First-principles data

Compound; Space group; Case; Method; Result
ordered PbS₀.₅Se₀.₅; C2/m; (001)-plane biaxial strain: +3%; r2SCAN; "distance from S to its farthest first-shell neighbor 3.068 Å; out-of-plane strain normal to (001) -2.121 %"
Mo₃TaS₅Te₃; Pm; uniaxially strained by +2.4% along [100]; r²SCAN+D3(BJ); distance from S to its farthest first-shell neighbor 2.479 Å
Zn₂Mg₂S₃Se; Amm2; (100)-plane biaxial strain: -1%; PBE; "distance from S to its farthest first-shell neighbor 2.468 Å; out-of-plane strain normal to (100) 0.797 %"
VNaS₂; C2/m; (001)-plane biaxial strain: +4.5%; PBEsol; "distance from S to its farthest first-shell neighbor 2.469 Å; out-of-plane strain normal to (001) -3.383 %"